crystal, symmetry, method, result
Al1 F2 H2 Rb1, P4/mmm, r²SCAN+rVV10, ρ_calc 3.20 g/cm3; ΔE vs. competing phases 41 meV/atom; cohesive energy per atom 3.79 eV per atom
Ba2 Cl2 Se1, P-4m2, r²SCAN+rVV10, ρ_calc 4.22 g/cm3; ΔE vs. competing phases 171 meV/atom; cohesive energy per atom 4.56 eV per atom
Cu3 Pd2 Y1, P6/mmm, GGA-PBE, ρ_calc 8.40 g/cm3; ΔE vs. competing phases 12 meV/atom; cohesive energy per atom 4.15 eV per atom; DOS at the Fermi level 0.33 per eV per atom
Ge3 Li1 Sr2, P6/mmm, r²SCAN, ρ_calc 4.44 g/cm3; ΔE vs. competing phases 27 meV/atom; cohesive energy per atom 3.42 eV per atom; DOS at the Fermi level 0.37 per eV per atom